Simulation summary

CsScCl3 (No. 194) by DFT-r2SCAN -> magnetic moment per atom 0.00 μ_B/atom
RbTlSe2 (I-42d) by r2SCAN+rVV10 -> magnetic moment per atom 0.00 μ_B/atom